Computed values

Within ωB97X-D3(BJ), the saddle point for the gas-phase RuF5 + Al(C2H5)3 → Ru(C2H5)F4 + Al(C2H5)2F ligand-exchange reaction (quartet path) (remark: spin-contaminated) is found to have a forming Al–F bond length of 1.78 Å and a MBO(Al···F) for the bond being formed of 0.61. the pre-reactive complex for gas-phase ligand exchange between IrH$_{3}$F$_{3}$ and AlH$_{3}$ to form IrH$_{4}$F$_{2}$ and AlH$_{2}$F (S = 3/2) was studied in ωB97X-D3(BJ), where its r(Al–F) for the bond made in the reaction equals 1.80 Å and its Mayer bond order for the aluminum–fluorine bond established in the course of the reaction equals 0.66.